{"formula": "Li2Al", "sg": "Cmcm", "xc": "HSE06", "formation energy per atom [eV per atom]": -0.1}
{"formula": "CoPd2", "sg": "No. 139", "xc": "PET-OMat-S (machine-learned potential)", "lowest optical-branch frequency at the BZ center (negative for an imaginary mode) [cm^-1]": 120.9}
{"formula": "Ba3As2Sb", "sg": "No. 189", "xc": "r2SCAN", "formation energy per atom [eV per atom]": -1.3}
{"formula": "NbIr", "sg": "Pmma", "xc": "r2SCAN", "formation energy per atom [eV per atom]": -0.6}
{"formula": "TiVAl", "sg": "No. 107", "xc": "MACE-MPA-0 (machine-learned potential)", "V/N [Å³/atom]": 16}
{"formula": "Mg2Ti4CN", "sg": "No. 164", "xc": "LDA", "D(E) averaged from about 0.2 eV below to about 0.2 eV above E_F [states/eV per atom]": 0.746}
{"formula": "Zr6PtSn", "sg": "Pm-3", "xc": "WC", "D(E) averaged from about 0.2 eV below to about 0.2 eV above E_F [states/eV per atom]": 0.931}
{"formula": "Ni2AgS4", "sg": "P2/m", "case": "on the lattice of Pt2AgS4", "xc": "PBEsol", "computed bandgap energy [eV]": 0.0}
{"formula": "C6H6N2O4Se", "sg": "No. 9", "xc": "rVV10", "remark": "doubtful", "hole effective mass (harmonic mean over directions) [mₑ]": 2.716}
{"formula": "C6H10Cl4N4Pd", "sg": "P-1", "xc": "optB88-vdW", "remark": "doubtful: it includes the strain energy of another functional's geometry", "formation energy per atom [eV per atom]": -0.3}
{"formula": "WCu6Ti5", "sg": "No. 65", "xc": "PBEsol", "V/N [Å³/atom]": 14}
{"formula": "K2Sn2O5", "sg": "No. 12", "xc": "MACE-MPA-0 (machine-learned potential)", "bulk modulus K [GPa]": 43}
{"formula": "Hf2Sn3S2Se8", "sg": "No. 156", "case": "(0001) biaxial strain, ε = +1.5%", "xc": "PET-MAD-S 1.6+D3(BJ) (machine-learned potential)", "energy relative to the unstrained structure [meV/atom]": 4.686, "mean in-plane stress (negative in compression) [GPa]": 1.960}
{"formula": "Li2ZnSiS2Te2", "sg": "C2", "xc": "HSE12s", "onset energy of strong light absorption (abs. coeff. 10/μm) [eV]": 3.493, "spectral reflectance at 589 nm [%]": 18.95, "refractive index at 589 nm": 2.542, "extinction coefficient k at 589 nm": 0.000, "refractive index at 193 nm": 2.415, "extinction coefficient k at 193 nm": 1.461}
{"formula": "hexabromodisilane (SiBr3)", "sg": "No. 148", "xc": "rev-vdW-DF2", "remark": "doubtful: two programs disagree under rev-vdW-DF2", "electron effective mass [mₑ]": 0.97}
{"formula": "HfV2C2", "sg": "No. 5", "xc": "PET-OMAD-S (machine-learned potential)", "transverse elastic wave velocity in the polycrystal [km s⁻¹]": 3.750, "θ_D^el [K]": 545.3}
{"formula": "Pd9AgBi2", "sg": "P4/mmm", "case": "at 8 GPa", "xc": "r2SCAN", "D(E) averaged from about 0.4 eV below to about 0.4 eV above E_F [states/eV per atom]": 0.571}
{"formula": "Mn5Sn6", "sg": "No. 71", "xc": "PBEsol+DMFT", "remark": "not the ground state", "highest long-lived on-site d-electron moment in the paramagnetic (PM) phase [Bohr magnetons]": 3.144, "largest equal-time local magnetic moment of any d shell [Bohr magnetons]": 3.361}
{"formula": "LaZnAl2Sn", "sg": "No. 107", "xc": "PET-OMAD-S (machine-learned potential)", "stiffness matrix element C11 [GPa]": 82.64, "stiffness matrix element C12 [GPa]": 65.91, "stiffness matrix element C13 [GPa]": 47.01, "stiffness matrix element C33 [GPa]": 98.39, "stiffness matrix element C44 [GPa]": -34.00}
{"formula": "strontium orthovanadate (Sr3V2O8)", "sg": "No. 166", "case": "under uniaxial strain of +0.75% in the [1-100] direction", "xc": "MACE-MPA-0 (machine-learned potential)", "energy relative to the unstrained structure [meV/atom]": 0.178, "σ (uniaxial, tension positive) [GPa]": 0.520}
{"formula": "BaBi2HfO6", "sg": "No. 146", "xc": "r2SCAN", "onset energy of strong light absorption (abs. coeff. 10/μm) [eV]": 3.494, "spectral reflectance at 589 nm [%]": 17.84, "refractive index at 589 nm": 2.463, "extinction coefficient k at 589 nm": 0.000, "refractive index at 193 nm": 2.041, "extinction coefficient k at 193 nm": 1.438}
{"formula": "Fe5Ga7", "sg": "No. 107", "xc": "MACE-MPA-0 (machine-learned potential)", "V/N [Å³/atom]": 15}
{"formula": "α-Ti3C2Si", "xc": "BLYP", "D(E) averaged from about 0.4 eV below to about 0.4 eV above E_F [states/eV per atom]": 0.328}
{"formula": "BaBiCuSe3", "sg": "No. 63", "xc": "HSE06", "computed bandgap energy [eV]": 2.1}